Simulation summary

Within r2SCAN, molybdenum at an interstitial site (Mo_{i}) in zincblende silicon carbide is found to have a nearest-neighbour Mo–C distance, charge state +4 of 1.80 Å, a nearest-neighbour Mo–C distance, charge state +3 of 1.91 Å, a nearest-neighbour Mo–Si distance, charge state +1 of 2.16 Å and a nearest-neighbour Mo–Si distance, charge state 0 of 2.14 Å.